[r2SCAN] Al₃Mo₄ (I4/mmm, #139), W_{Mo} defect (next to 6 Al and 8 Mo), 1-in-20 replacement: ΔE_sub = 0.26 eV
[PET-OMAD-S (machine-learned potential)] Si₄CGe₃ (Pmm2, #25), N_{C} defect, 1-in-4 replacement: ΔE_sub = -1.59 eV
[PET-OMat-S (machine-learned potential)] zinc-blende InN, Er substituting for In, 1 in 16: ΔE_sub = -3.16 eV
[PBEsol] Al₂ScSi (P4/mmm, #123), Ga_{Al} defect, 1-in-16 replacement: ΔE_sub = -0.13 eV
[optB88-vdW] CdMg₃Se₄ (P4̄3m, #215), As_{Se} defect, 1-in-16 replacement (remark: doubtful: it includes the strain energy of another functional's geometry): ΔE_sub = 2.80 eV
[LDA] Ni₂Pt₄GeSi₂ (Pm, #6), Sb_{Si} defect (site 2 of 2), 1-in-8 replacement (remark: doubtful: it includes the strain energy of another functional's geometry): ΔE_sub = 2.43 eV
[r2SCAN] PdSnSe4 (C2/m), N substituting for Se (next to 2 Pd and 1 Sn), 1 in 24 (remark: doubtful: it includes the strain energy of another functional's geometry): ΔE_sub = 3.33 eV
[r²SCAN+SOC] IrGe2 (Fm-3m), Sb substituting for Ge, 1 in 16: ΔE_sub = 0.23 eV
[HSE06] pyrite-type SiN₂, Cl_{N} defect, 1-in-16 replacement: ΔE_sub = 7.50 eV
[HSE06] ZnMgS₂ (Pna2₁, #33), O_{S} defect (site 2 of 2), 1-in-16 replacement (remark: doubtful: it includes the strain energy of another functional's geometry): ΔE_sub = -1.16 eV
[MACE-MPA-0 (machine-learned potential)] ZnCu₂GeTe₄ (I4̄2m, #121), Ca_{Cu} defect, 1-in-10 replacement: ΔE_sub = -1.67 eV
[N12] ZnCuLaMg (F4̄3m, #216), Au_{Mg} defect, 1-in-8 replacement (remark: doubtful: it includes the strain energy of another functional's geometry): ΔE_sub = -0.25 eV
[r²SCAN+D3(BJ)-ATM+SOC] ZnPt₉Hf₂ (P4/mmm, #123), Zr_{Hf} defect, 1-in-8 replacement (remark: doubtful: it includes the strain energy of another functional's geometry): ΔE_sub = 0.15 eV
[HSE06+D3(BJ)] In4Ga2Te3Se3 (P3m1), Bi substituting for Te (site 3 of 3), 1 in 9 (remark: doubtful: it includes the strain energy of another functional's geometry): ΔE_sub = 1.60 eV
[r2SCAN] Zr₇Te (Fm3̄m, #225), Cl_{Te} defect, 1-in-4 replacement: ΔE_sub = 1.89 eV
[LDA] Ga₄NP₂As (Cm, #8), C_{N} defect, 1-in-4 replacement (remark: doubtful: it includes the strain energy of another functional's geometry): ΔE_sub = 2.39 eV
[HSE06] Al₅InN₃P₃ (P3m1, #156), Ge_{P} defect (next to 3 Al and 1 In), 1-in-12 replacement (remark: doubtful): ΔE_sub = 2.05 eV
[vdW-DF2] CoRu₃Y₂Si₄ (P4̄m2, #115), Fe_{Co} defect, 1-in-4 replacement (remark: doubtful: it includes the strain energy of another functional's geometry): ΔE_sub = 0.44 eV
[r²SCAN+rVV10+SOC] stannite-type HgCu₂GeS₄, Pb_{Cu} defect, 1-in-8 replacement (remark: doubtful: it includes the strain energy of another functional's geometry): ΔE_sub = 2.03 eV
[optB88-vdW] Cu₂GeSSe₂ (Cm, #8), N_{S} defect, 1-in-6 replacement (remark: doubtful: it includes the strain energy of another functional's geometry): ΔE_sub = 1.37 eV
[HSE06] AgInSe2 (R-3m), Pb substituting for Ag, 1 in 7 (remark: doubtful: it includes the strain energy of another functional's geometry): ΔE_sub = -0.77 eV
[r²SCAN+D3(BJ)-ATM] ZrS (I4₁md, #109), W_{Zr} defect, 1-in-18 replacement: ΔE_sub = 4.52 eV
[SevenNet-0 (machine-learned potential)] SnMo₃S₇Te (P3m1, #156), vanadium substituting for Mo (site 1 of 3), 1-in-9 replacement (remark: doubtful: it includes the strain energy of another functional's geometry): ΔE_sub = 0.35 eV
[PBEsol] Rh₃ScSi₇ (R3̄c, #167), Pb_{Si} defect (9-fold site), 1-in-28 replacement: ΔE_sub = 2.66 eV